{"compound": "V3Nb2Si", "space_group": "P6_3/mmc", "method": "r2SCAN", "states at the Fermi level [per eV per atom]": 0.82}
{"compound": "ZnNi2Ca2", "space_group": "C2/c", "method": "r2SCAN", "states at the Fermi level [per eV per atom]": 0.47}
{"compound": "Hf6C", "space_group": "P-31m", "method": "r2SCAN", "states at the Fermi level [per eV per atom]": 0.53}
{"compound": "Sc2HfSe4", "space_group": "Cmmm", "method": "r2SCAN", "states at the Fermi level [per eV per atom]": 0.47}
{"compound": "Au4PdSc5", "space_group": "P4/mmm", "method": "r2SCAN", "states at the Fermi level [per eV per atom]": 0.59}
{"compound": "Pd2Ca2Si", "space_group": "C2/c", "method": "r2SCAN", "states at the Fermi level [per eV per atom]": 0.50}
{"compound": "PdMg2Sc3", "space_group": "Cmmm", "method": "r2SCAN", "states at the Fermi level [per eV per atom]": 0.68}
{"compound": "Bi2MgSr", "space_group": "I4/mmm", "method": "r2SCAN+rVV10", "states at the Fermi level [per eV per atom]": 0.20}
{"compound": "Pt5Pd5Ta2", "space_group": "C2/m", "method": "r2SCAN", "states at the Fermi level [per eV per atom]": 0.45}
{"compound": "Cr2Sc2C3", "space_group": "C2/m", "method": "r2SCAN", "states at the Fermi level [per eV per atom]": 0.38}
{"compound": "Cu3PdRh", "space_group": "Cm", "method": "r2SCAN", "states at the Fermi level [per eV per atom]": 0.64}
{"compound": "CuMgY4", "space_group": "F-43m", "method": "r2SCAN", "states at the Fermi level [per eV per atom]": 1.03}
{"compound": "Fe2LuSi2", "space_group": "I4/mmm", "method": "r2SCAN", "states at the Fermi level [per eV per atom]": 0.30}
{"compound": "Ca2PtP2", "space_group": "C2/m", "method": "r2SCAN", "states at the Fermi level [per eV per atom]": 0.27}
{"compound": "ScRh2In", "space_group": "P4/mmm", "method": "r2SCAN", "states at the Fermi level [per eV per atom]": 0.11}
{"compound": "Rh3Y2Ge5", "space_group": "Ibam", "method": "r2SCAN", "states at the Fermi level [per eV per atom]": 0.46}